{"compound": "Hf4NiTa5", "space_group": "P4/mmm, tetragonal", "method": "PET-OMat-S (machine-learned potential)", "E_f [eV/atom]": 0.11}
{"compound": "CuI6Rh", "space_group": "C2/m, monoclinic", "method": "PET-MAD-S 1.6 (machine-learned potential)", "remark": "doubtful: it includes the strain energy of another functional's geometry", "E_f [eV/atom]": -0.35}
{"compound": "O8Sc4Si", "space_group": "C2/m, monoclinic", "method": "GGA-PBEsol", "E_f [eV/atom]": -3.33}
{"compound": "InPbS3", "space_group": "C2/m, monoclinic", "method": "rev-vdW-DF2", "E_f [eV/atom]": -0.27}
{"compound": "B2F2O3Sr", "space_group": "P31m, trigonal", "method": "SCAN+rVV10", "E_f [eV/atom]": -3.28}
{"compound": "HfS2SnTe2", "space_group": "P-3m1, trigonal", "method": "r2SCAN meta-GGA", "remark": "doubtful: it includes the strain energy of another functional's geometry", "E_f [eV/atom]": -0.73}
{"compound": "CrGaPt6", "space_group": "P4/mmm, tetragonal", "method": "r2SCAN meta-GGA", "E_f [eV/atom]": -0.39}
{"compound": "Mn4FeRu3Ni4Al4", "space_group": "P-43m", "method": "r2SCAN meta-GGA", "E_f [eV/atom]": -0.44}
{"compound": "CdF6Hf", "space_group": "R-3, rhombohedral", "method": "PET-MAD-S 1.6 (machine-learned potential)", "remark": "doubtful: it relaxed to a cell whose proportions differ from the given one's by over 8%", "E_f [eV/atom]": -3.48}
{"compound": "Ba2MgNRu", "space_group": "P4/mmm, tetragonal", "method": "DFT-LDA", "remark": "doubtful: it includes the strain energy of another functional's geometry", "E_f [eV/atom]": -0.29}
{"compound": "Ba3O6Ru", "space_group": "C2/m, monoclinic", "method": "DFT-LDA", "remark": "doubtful: it includes the strain energy of another functional's geometry", "E_f [eV/atom]": -2.52}
{"compound": "YTiNO2", "space_group": "I212121", "method": "MACE-MPA-0 (machine-learned potential)", "E_f [eV/atom]": -2.77}
{"compound": "Al5As2N3", "space_group": "C2, monoclinic", "method": "HSE06 hybrid DFT", "E_f [eV/atom]": -0.91}
{"compound": "Ga4Nb3", "space_group": "Immm, orthorhombic", "method": "GGA-PBEsol", "E_f [eV/atom]": -0.24}
{"compound": "TaNb2W5", "space_group": "Cmcm", "method": "GGA-PBEsol", "E_f [eV/atom]": -0.08}
{"compound": "Cu2HgSeSiTe3", "space_group": "Cm, monoclinic", "system": "Cm ordering, 50% unlike pairs", "method": "HSE06 hybrid DFT", "remark": "doubtful: it includes the strain energy of another functional's geometry", "E_f [eV/atom]": -0.18}
{"compound": "As4B3Bi2Ga3", "space_group": "P3m1, trigonal", "method": "r2SCAN meta-GGA", "E_f [eV/atom]": 0.22}
{"compound": "Zn3Sb2", "space_group": "P-3m1", "method": "HSE06 hybrid DFT", "remark": "doubtful: it includes the strain energy of another functional's geometry", "E_f [eV/atom]": 0.01, "experiment": "Zn3Sb2 (phase not stated): formation enthalpy -30.5 kJ/mol, or -0.0632 eV/atom (298 K)"}
{"compound": "Al2Au2Li2Sr", "space_group": "R-3m, rhombohedral", "method": "HSE06 hybrid DFT", "E_f [eV/atom]": -0.45}
{"compound": "BiInNi3Pd", "space_group": "P-6m2, hexagonal", "method": "GGA-PBEsol", "E_f [eV/atom]": 0.05}
{"compound": "SrCuOF", "space_group": "P4/nmm", "method": "BLYP+D3(BJ)", "E_f [eV/atom]": -2.31}
{"compound": "AlSi2Ti2", "space_group": "Immm, orthorhombic", "method": "GGA-PBEsol", "E_f [eV/atom]": -0.63}
{"compound": "HgPbSe2", "space_group": "P4/mmm, tetragonal", "method": "GGA-PBEsol", "E_f [eV/atom]": -0.07}
{"compound": "CuBr2 (copper(II) bromide)", "space_group": "C2/m, monoclinic", "method": "PET-OMat-S (machine-learned potential)", "remark": "doubtful: it includes the strain energy of another functional's geometry", "E_f [eV/atom]": -0.44, "experiment": "formation enthalpy -33.8 kcal/mol, or -0.489 eV/atom (298 K)"}
{"compound": "Al2GaTe3", "space_group": "C2/m", "method": "rev-vdW-DF2", "E_f [eV/atom]": -0.37}
{"compound": "Pb2S3TeZn2", "space_group": "Amm2, orthorhombic", "method": "HSE06 hybrid DFT", "E_f [eV/atom]": -0.48}
{"compound": "PbSnV6", "space_group": "Pm-3, cubic", "method": "DFT-LDA", "E_f [eV/atom]": 0.05}
{"compound": "RhNi3Cu3Al", "space_group": "R3m", "method": "mBEEF", "remark": "doubtful: it includes the strain energy of another functional's geometry", "E_f [eV/atom]": -0.10}
{"compound": "CoHfMnPt", "space_group": "Pmmm, orthorhombic", "method": "PET-OMat-S (machine-learned potential)", "E_f [eV/atom]": -0.52}
{"compound": "AlSn3Y12", "space_group": "P4/mmm, tetragonal", "method": "MACE-MPA-0 (machine-learned potential)", "E_f [eV/atom]": -0.37}
{"compound": "CdRhF6", "space_group": "R-3", "method": "HSE06 hybrid DFT", "remark": "doubtful: it includes the strain energy of another functional's geometry", "E_f [eV/atom]": -1.92}
{"compound": "HgBe2Te3", "space_group": "Imm2", "method": "GGA-PBEsol", "E_f [eV/atom]": -0.25}